Calculated properties

HSE06 run on In3Al2P3As2 [Imm2], +2% biaxial strain parallel to (001), zero out-of-plane strain finished: average nearest-neighbor distance ⟨dNN⟩ = 2.525 angstrom, min. P–1NN distance = 2.444 angstrom, distance from P to its farthest first-shell neighbor = 2.585 angstrom